Calculated properties

r2SCAN predicts that monoclinic C4CdN4PbS4 in No. 5 (remark: doubtful: it relaxed to a cell whose proportions differ from the given one's by over 8%) has a softest optical mode frequency at q = 0 (negative if unstable) of 40.12 cm⁻¹. SG4 predicts that tetragonal AlCa3N3 in No. 123 has a softest optical mode frequency at q = 0 (negative if unstable) of 118.1 cm⁻¹. r2SCAN gives trigonal Al3Ru2 in No. 164 a softest optical mode frequency at q = 0 (negative if unstable) of 151.7 cm⁻¹. PBEsol predicts that cubic CaSiO3 perovskite in Pm-3m has a softest optical mode frequency at q = 0 (negative if unstable) of 220.2 cm⁻¹, an average electronic part of the relative permittivity of 3.829, a direction-averaged n(0) of 1.957 and a birefringence Δn (n_e − n_o) of 0.000. As measured, CaSiO3 (wollastonite, P-1) has a refractive index of 1.635 (single crystal, at 589 nm, mean index of biaxial crystal). As measured, CaSiO3 (wollastonite, triclinic, P-1) has a size of the birefringence of 0.014 (at 589 nm, natural mineral).